First-principles data

| compound | space group | functional | result | experimental value |
|---|---|---|---|---|
| alpha-YSF | - | HSE06 | computed electronic band gap 2.3 eV | - |
| perovskite NdCrO<sub>3</sub> | - | r²SCAN | theoretical density 7.05 g/cm³; formation energy ΔE<sub>cp</sub> relative to the most competing phases -115 meV/atom | density = 7.088 g/cm³ (perovskite, from unit-cell volume) |
| hexagonal FeF<sub>3</sub> | No. 190 | r2SCAN+U | ΔH<sub>f</sub> -2.5 eV/atom | FeF3 (R-3c): formation enthalpy = -1042 kJ/mol, or -2.7 eV/atom (298 K) |
| tetragonal BaSrB<sub>2</sub>O<sub>5</sub> | No. 140 | HSE06 | computed electronic band gap 5.6 eV | - |
| Li2ThO3 | C2/c | r²SCAN | Li capacity of the first oxidation step 91 mAh/g; Q<sub>red</sub> (first step, Li uptake) 365 mAh/g | - |
| cubic perovskite SrCrO3 | Pm-3m | r²SCAN | volume 11 Å^3/atom | - |
| ZnTh(BO3)2 | P-4n2 | HSE06 | computed electronic band gap 5.9 eV | - |
| tetragonal ScMnAsO | No. 129 | r2SCAN+rVV10 | max. atomic moment 3.81 μ_B; J<sub>s</sub> 0.00 T; absolute value of the spin polarization at E<sub>F</sub> 0.0 %; energy change from FM to the most stable non-FM ordering -475.4 meV per magnetic atom | - |